First-principles data

crystal & symmetry & system & theory & remark & result & observed \\
\hline
MgScAlO$_{4}$ & R3m & +1% biaxial strain in the (0001) plane & DFT (PBE) & - & cell length a 3.302 Å; c-axis length 24.85 Å; ρ 3.402 g/cm³; average nearest-neighbor distance 1.947 Å; shortest bond length from Al to its first coordination sphere 1.855 Å; distance from Al to its farthest first-shell neighbor 1.906 Å & - \\
Pb$_{4}$Ga & I4/mmm & - & rSCAN & doubtful: the k-mesh, or the interpolation on it, may be too coarse & DOS within ~0.2 eV of E$_{F}$ 0.446 states/eV per atom & - \\
TiVN$_{2}$ & Pmm2 & +2% biaxial strain in the (010) plane & LDA (VWN) & - & DOS within ~0.2 eV of E$_{F}$ 0.819 states/eV per atom; Fermi velocity averaged over the Fermi surface 2.034 10⁵ m/s & - \\
SbTaBi$_{2}$Cl$_{2}$ & P$\bar{6}$m2 & - & optB88-vdW & - & calculated band gap E$_{g}$ 0.00 eV & - \\
FeBiO3 & R3c & - & TPSS & not the ground state & DOS within ~0.2 eV of E$_{F}$ 0.555 states/eV per atom; spin polarisation near the Fermi level -60.18 %; largest atomic spin magnetic moment 2.880 μ_B & ordered moment = 3.7 μB (perovskite, for Fe, neutron diffraction) \\
AuGaF4 & Cmmm & on the lattice of AuScF4 & r²SCAN+D3(BJ)-ATM & - & CBM effective mass 0.59 mₑ & - \\
HfSnO$_{4}$ & Cmmm & +2% biaxial strain in the (001) plane & DFT (r2SCAN) & - & calculated band gap E$_{g}$ 2.86 eV & - \\
Na$_{2}$Si$_{2}$O$_{5}$ (disodium disilicate) & P4/mmm & - & DFT (r2SCAN) & - & calculated band gap E$_{g}$ 2.00 eV & - \\
Mo$_{3}$Al & Fm$\bar{3}$m & - & EAM (force field) & without LO-TO splitting & highest phonon wavenumber at q = 0 (without LO–TO splitting) 270 cm-1 & - \\
PbCuTe$_{2}$ & P4/mmm & - & DFT-LDA & - & ΔE$_{f}$ 0.16 eV/atom & - \\
GeZnTe2 & R-3m & - & SevenNet-0 (machine-learned potential) & - & ΔE$_{f}$ -0.15 eV/atom & - \\
GeGa2Te4 & I-4m2 & - & SevenNet-l3i5 (machine-learned potential) & - & ΔE$_{f}$ -0.09 eV/atom & - \\
rutile vanadium(IV) oxide & - & - & DFT (PBEsol) & doubtful & DOS within ~0.2 eV of E$_{F}$ 0.809 states/eV per atom & - \\
Mo3SnS8 & P-6m2 & - & DFT-LDA & - & volume 17.9 Å³ per atom & - \\
WVO$_{4}$ & Cmmm & spins alternating (001) planes & hybrid DFT (HSE06) & - & net spin moment 0.00 Bohr magnetons per atom & - \\
MoZr2N3 & P-3m1 & - & PBE+rVV10L & - & DOS within ~0.2 eV of E$_{F}$ 0.516 states/eV per atom & - \\